Q: What does PBEsol give for Ga2 In5 N7 (R3m)?
A: The average volume per atom is 14.3 Å³/atom.

Q: What does PBEsol give for Ba4 Pd1 Pt3 Te4 (C2)?
A: The average volume per atom is 28.1 Å³/atom.

Q: What does OFR2 give for Al3 As1 Sb2 (P3̄m1)?
A: The average volume per atom is 21.4 Å³/atom.

Q: What does PET-MAD-S 1.6+D3(BJ) (machine-learned potential) give for tantalum phosphide (TaP) (I4₁md)?
A: The average volume per atom is 15.4 Å³/atom.